formula & space group & case & functional & result \\
\hline
Ta2O5 & Cmmm & -1.5% uniaxial strain along [010] & PBEsol & hole eff. mass (directional harmonic avg.) 2.148 m0; strain-induced change in total energy 2.814 meV atom⁻¹; σ (uniaxial, tension positive) -4.216 GPa \\
Au1 Fe3 Zn2 & #164 & - & SevenNet-l3i5 (machine-learned potential) & formation energy per atom 0.02 eV atom⁻¹ \\
CuAu-ordered Ga$_{2}$AsSb & #115 & +1% equibiaxial strain in (001) & PBE+D3(BJ) & lowest zone-center optical phonon frequency (negative if imaginary) 56.10 cm^-1 \\
ZrSc3N4 & Pm-3m & - & PBE & DOS near E$_{F}$ (about ±0.2 eV) 0.144 states/eV per atom \\